Simulation summary

| crystal | system | functional | remark | ¹⁷O quadrupole coupling C_Q (eQV_zz/h) [MHz] |
|---|---|---|---|---|
| a-InGaZnO (In:Ga:Zn = 2:1:1) | O atom (bonded to 1 In, 1 Ga and 1 Zn at 1.82 to 2.14 Å), no defects, quench #5 | LAK on r2SCAN geometries | such values missed their lab check; a learned potential made the glass | 4.05 |